Within r²SCAN, CaIr3Si2 [P6/mmm, #191] is found to have a fraction of daylight transmitted by a 10-nm-thick film of 30 %.
Within r²SCAN+rVV10, terbium tritelluride [Cmcm, #63] is found to have a fraction of daylight transmitted by a 10-nm-thick film of 57 %.
Ir2ZnGa2 [P4/mbm] was studied in r²SCAN, where its fraction of daylight transmitted by a 10-nm-thick film equals 30 %.
RbK2Te3 [Cmcm] was studied in r²SCAN+rVV10, where its fraction of daylight transmitted by a 10-nm-thick film equals 81 %.
SrPdGa [P-6m2, #187] was studied in r²SCAN, where its fraction of daylight transmitted by a 10-nm-thick film equals 46 %.
ordered Na0.8Li0.2Bi [P4/mmm, #123] was studied in r²SCAN+rVV10, where its fraction of daylight transmitted by a 10-nm-thick film equals 51 %.
Within r²SCAN, Ca2Cu3Zn [Fmmm] is found to have a fraction of daylight transmitted by a 10-nm-thick film of 40 %.
Within r²SCAN, Sr2CaPt4Ge3 [P-4m2, #115] is found to have a fraction of daylight transmitted by a 10-nm-thick film of 45 %.
ordered Ba0.5Sr0.5PtAs [P-3m1, #164] was studied in r²SCAN+rVV10, where its fraction of daylight transmitted by a 10-nm-thick film equals 50 %.
Ca2BiS [R-3m, #166] was studied in r²SCAN+rVV10, where its fraction of daylight transmitted by a 10-nm-thick film equals 68 %.
CuAu-type NaBi was studied in r²SCAN+rVV10, where its fraction of daylight transmitted by a 10-nm-thick film equals 53 %.
Within r²SCAN+rVV10, ScSe2S [Cmcm, #63] is found to have a fraction of daylight transmitted by a 10-nm-thick film of 45 %.